Simulation summary

solid Mo(C5H5)(allyl)(CO)2, hypothetical molecular crystal isostructural with the Cr analogue, space group P21/c, 8 f.u. per primitive cell, ordered approximation to a disordered crystal
functional: rev-vdW-DF2
average molybdenum–carbon bond length: 2.257 Å
shortest intermolecular O···H distance: 2.28 Å
shortest intermolecular C···H distance: 2.55 Å
shortest intermolecular C···C distance: 3.17 Å
shortest intermolecular Mo···C distance: 4.35 Å